Simulation summary

According to DFT (r2SCAN), intermetallic Sr2Ga2Sn3 (#63) has an unscreened free-carrier plasma energy ħω_p of 3.91 eV, a minimum principal-axis bare plasma energy ħω_p,min of 3.31 eV, a lowest bulk plasmon energy of 12.09 eV, a −ε1/ε2 at 633 nm of 0.14, a solar absorptance of an opaque sample of 39 % and a visible transmittance T_vis at a film thickness of 10 nm of 24 %.

According to DFT (r2SCAN), intermetallic ZrPdAu2 (#59) has an unscreened free-carrier plasma energy ħω_p of 4.14 eV, a minimum principal-axis bare plasma energy ħω_p,min of 3.22 eV, a lowest bulk plasmon energy of 10.68 eV, a solar absorptance of an opaque sample of 46 %, a visible transmittance T_vis at a film thickness of 10 nm of 30 % and a hyperbolic bandwidth of 0.00 eV.

At the DFT (r2SCAN) level, intermetallic Mg5RhPd6 (#71) shows an unscreened free-carrier plasma energy ħω_p of 3.90 eV, a minimum principal-axis bare plasma energy ħω_p,min of 3.50 eV, a −ε1/ε2 at 633 nm of 0.53, a solar absorptance of an opaque sample of 34 %, a visible transmittance T_vis at a film thickness of 10 nm of 25 % and a hyperbolic bandwidth of 0.00 eV.

According to DFT (r2SCAN), MgPd5Al (P4/mmm) has an unscreened free-carrier plasma energy ħω_p of 5.24 eV, a −ε1/ε2 at 633 nm of 0.18, a solar absorptance of an opaque sample of 39 %, a visible transmittance T_vis at a film thickness of 10 nm of 26 %, a hyperbolic bandwidth of 0.00 eV and an interband ε2 averaged over 800–2500 nm of 25.

At the DFT (r2SCAN) level, the rhodium zinc silicide Rh6Zn5Si (#71) shows an unscreened free-carrier plasma energy ħω_p of 5.99 eV, a minimum principal-axis bare plasma energy ħω_p,min of 5.82 eV, a lowest bulk plasmon energy of 19.36 eV, a solar absorptance of an opaque sample of 40 %, a visible transmittance T_vis at a film thickness of 10 nm of 28 % and a hyperbolic bandwidth of 0.00 eV.

At the r²SCAN+rVV10 level, the yttrium bismuth arsenide Y4BiAs3 (#194) shows an unscreened free-carrier plasma energy ħω_p of 2.41 eV, a minimum principal-axis bare plasma energy ħω_p,min of 0.51 eV, a lowest bulk plasmon energy of 15.99 eV, a solar absorptance of an opaque sample of 61 %, a visible transmittance T_vis at a film thickness of 10 nm of 39 % and a hyperbolic bandwidth of 0.07 eV.

According to DFT (r2SCAN), the magnesium palladium platinum boride Mg2Pd2Pt4B (#139) has an unscreened free-carrier plasma energy ħω_p of 3.96 eV, a minimum principal-axis bare plasma energy ħω_p,min of 3.70 eV, a lowest bulk plasmon energy of 22.51 eV, a −ε1/ε2 at 633 nm of 0.41, a solar absorptance of an opaque sample of 38 % and a visible transmittance T_vis at a film thickness of 10 nm of 21 %.

According to DFT (r2SCAN), ordered Sr0.5Ca0.5AgZn (#164) has an unscreened free-carrier plasma energy ħω_p of 5.48 eV, a minimum principal-axis bare plasma energy ħω_p,min of 3.16 eV, a lowest bulk plasmon energy of 4.35 eV, a photon-energy span of the clear window above the plasmon of 0.00 eV, a −ε1/ε2 at 633 nm of 1.3 and a solar absorptance of an opaque sample of 26 %.

At the DFT (r2SCAN) level, intermetallic Sr3Pd4Ga4 (#217) shows an unscreened free-carrier plasma energy ħω_p of 2.78 eV, a lowest bulk plasmon energy of 10.45 eV, a −ε1/ε2 at 633 nm of 1.0, a solar absorptance of an opaque sample of 37 %, a visible transmittance T_vis at a film thickness of 10 nm of 48 % and an interband ε2 averaged over 800–2500 nm of 51.

According to DFT (r2SCAN), the lithium platinum phosphide Li3Pt2P (#141) has an unscreened free-carrier plasma energy ħω_p of 3.89 eV, a minimum principal-axis bare plasma energy ħω_p,min of 3.13 eV, a lowest bulk plasmon energy of 14.58 eV, a solar absorptance of an opaque sample of 44 %, a visible transmittance T_vis at a film thickness of 10 nm of 23 % and a hyperbolic bandwidth of 0.00 eV.

At the DFT (r2SCAN) level, intermetallic CaLaIn6 (#123) shows an unscreened free-carrier plasma energy ħω_p of 5.92 eV, a minimum principal-axis bare plasma energy ħω_p,min of 5.85 eV, a lowest bulk plasmon energy of 11.66 eV, a −ε1/ε2 at 633 nm of 1.2, a solar absorptance of an opaque sample of 24 % and a visible transmittance T_vis at a film thickness of 10 nm of 22 %.

According to DFT (r2SCAN), the lanthanum rhodium gold carbide La2RhAuC (#123) has an unscreened free-carrier plasma energy ħω_p of 4.25 eV, a minimum principal-axis bare plasma energy ħω_p,min of 4.07 eV, a lowest bulk plasmon energy of 7.90 eV, a solar absorptance of an opaque sample of 46 %, a visible transmittance T_vis at a film thickness of 10 nm of 31 % and a hyperbolic bandwidth of 0.00 eV.

At the DFT (r2SCAN) level, Cu4AuZn8 (I4/mmm) shows an unscreened free-carrier plasma energy ħω_p of 5.66 eV, a minimum principal-axis bare plasma energy ħω_p,min of 5.48 eV, a lowest bulk plasmon energy of 12.70 eV, a −ε1/ε2 at 633 nm of 0.71, a solar absorptance of an opaque sample of 25 % and a visible transmittance T_vis at a film thickness of 10 nm of 13 %.

At the DFT (r2SCAN) level, intermetallic Ti2Pt3Cu4 (#12) shows an unscreened free-carrier plasma energy ħω_p of 3.72 eV, a minimum principal-axis bare plasma energy ħω_p,min of 3.08 eV, a lowest bulk plasmon energy of 12.83 eV, a solar absorptance of an opaque sample of 43 %, a visible transmittance T_vis at a film thickness of 10 nm of 14 % and a hyperbolic bandwidth of 0.00 eV.

According to DFT (r2SCAN), the niobium aluminum boride Nb3AlB4 (#47) has an unscreened free-carrier plasma energy ħω_p of 4.54 eV, a minimum principal-axis bare plasma energy ħω_p,min of 2.98 eV, a lowest bulk plasmon energy of 21.90 eV, a solar absorptance of an opaque sample of 44 %, a visible transmittance T_vis at a film thickness of 10 nm of 20 % and a hyperbolic bandwidth of 0.00 eV.

According to r²SCAN+rVV10, La2Y2CBi2 (I4/mmm) has an unscreened free-carrier plasma energy ħω_p of 2.67 eV, a minimum principal-axis bare plasma energy ħω_p,min of 2.41 eV, a lowest bulk plasmon energy of 11.18 eV, a solar absorptance of an opaque sample of 60 %, a visible transmittance T_vis at a film thickness of 10 nm of 40 % and a hyperbolic bandwidth of 0.00 eV.